Computed values

F-covered W(110) (14.2 F nm⁻², added to the bare surface), one impact of a neutral 25 eV Ar atom, incident along the normal, aimed at a point 0.1 Å from the middle of the widest gap between the top atoms, on a line that passes 1.92 Å from F 1.6 Å above the top and 1.74 Å from F 1.2 Å above the top, slab at 0 K by r²SCAN molecular dynamics (remark: one trajectory, not a mean) -> greatest depth of the Ar (below the host's highest atom, negative above it) -1.17 Å, closest approach of the projectile to any F atom 1.95 Å, closest approach of the projectile to any W atom 1.66 Å, greatest recoil energy of any of the slab's W atoms 5.95 eV, greatest recoil energy of any of the slab's F atoms 2.08 eV
reconstructed amorphous Al₂O₃ with F, one impact of a neutral 25 eV Ar atom, normal incidence, aimed at a point 0.1 Å from the middle of the widest gap between the top atoms, trajectory passing 0.39 Å from Al 1.4 Å below the top and 1.55 Å from O 0.9 Å below the top, slab at 0 K by r²SCAN molecular dynamics (remark: one trajectory, not a mean; a learned potential made the glass) -> greatest depth of the Ar (below the host's highest atom, negative above it) 0.20 Å, closest approach of the projectile to any Al atom 1.52 Å, closest approach of the projectile to any F atom 2.32 Å, closest approach of the projectile to any O atom 1.97 Å, greatest recoil energy of any of the slab's Al atoms 8.08 eV, greatest recoil energy of any of the slab's O atoms 8.08 eV